Simulation summary

## NiCo2Pd (P3m1)
DFT (PBEsol) results
Poisson's ratio (Hill): 0.311
polycrystalline longitudinal elastic wave velocity vl: 5.891 km s⁻¹
aggregate shear-wave velocity VS: 3.082 km s⁻¹
ΘD (elastic): 453.0 K

## LuCu6O8 (Fm-3m)
DFT (r2SCAN) results
Poisson's ratio (Hill): 0.367
polycrystalline longitudinal elastic wave velocity vl: 5.920 km s⁻¹
aggregate shear-wave velocity VS: 2.715 km s⁻¹
ΘD (elastic): 388.7 K

## Ca2Ta2O7 (Fd-3m)
DFT (PBEsol) results
Poisson's ratio (Hill): 0.232
polycrystalline longitudinal elastic wave velocity vl: 6.711 km s⁻¹
aggregate shear-wave velocity VS: 3.965 km s⁻¹
ΘD (elastic): 558.1 K

## CoPt (P4/nmm)
DFT-LDA results
Poisson's ratio (Hill): 0.311
polycrystalline longitudinal elastic wave velocity vl: 5.097 km s⁻¹
aggregate shear-wave velocity VS: 2.668 km s⁻¹
ΘD (elastic): 382.2 K

## Hf4BP3 (Pm-3m)
DFT (r2SCAN) results
Poisson's ratio (Hill): 0.246
polycrystalline longitudinal elastic wave velocity vl: 5.401 km s⁻¹
aggregate shear-wave velocity VS: 3.135 km s⁻¹
ΘD (elastic): 403.6 K

## Rb3RhH6 (Fm-3m)
DFT (PBEsol) results
Poisson's ratio (Hill): 0.249
polycrystalline longitudinal elastic wave velocity vl: 3.452 km s⁻¹
aggregate shear-wave velocity VS: 1.996 km s⁻¹
ΘD (elastic): 261.7 K

## CoPt2Cu (P4/mmm)
DFT (PBEsol) results
Poisson's ratio (Hill): 0.312
polycrystalline longitudinal elastic wave velocity vl: 4.812 km s⁻¹
aggregate shear-wave velocity VS: 2.516 km s⁻¹
ΘD (elastic): 355.5 K

## HfAuCuIn (F-43m)
DFT (PBEsol) results
Poisson's ratio (Hill): 0.383
polycrystalline longitudinal elastic wave velocity vl: 3.813 km s⁻¹
aggregate shear-wave velocity VS: 1.658 km s⁻¹
ΘD (elastic): 215.5 K

## Li9NTe3 (Pm-3m)
BEEF-vdW results
Poisson's ratio (Hill): 0.199
polycrystalline longitudinal elastic wave velocity vl: 4.636 km s⁻¹
aggregate shear-wave velocity VS: 2.841 km s⁻¹
ΘD (elastic): 360.4 K

## Hf4BN3 (Pm-3m)
vdW-DF3-opt1 results
Poisson's ratio (Hill): 0.221
polycrystalline longitudinal elastic wave velocity vl: 6.081 km s⁻¹
aggregate shear-wave velocity VS: 3.640 km s⁻¹
ΘD (elastic): 525.0 K

## ZrRhPdCo (Pmmm)
DFT (r2SCAN) results
Poisson's ratio (Hill): 0.300
polycrystalline longitudinal elastic wave velocity vl: 5.461 km s⁻¹
aggregate shear-wave velocity VS: 2.920 km s⁻¹
ΘD (elastic): 393.1 K

## Ba3SnO5 (P-43m), with the lattice vectors of Ba3GeO5
DFT (r2SCAN) results
Poisson's ratio (Hill): 0.408
polycrystalline longitudinal elastic wave velocity vl: 4.554 km s⁻¹
aggregate shear-wave velocity VS: 1.792 km s⁻¹
ΘD (elastic): 225.8 K